First-principles data

| crystal | method | density of electronic states g(E) within roughly 0.2 eV on either side of the Fermi level [states/eV per atom] | ⟨v_F⟩ [10⁵ m/s] | shear modulus (VRH average) [GPa] | Young's modulus E in the Hill approximation [GPa] | C11 [GPa] | C12 [GPa] |
|---|---|---|---|---|---|---|---|
| Heusler YPd2In | PBEsol | 0.500 | 6.639 | 34.45 | 94.26 | 150.8 | 103.2 |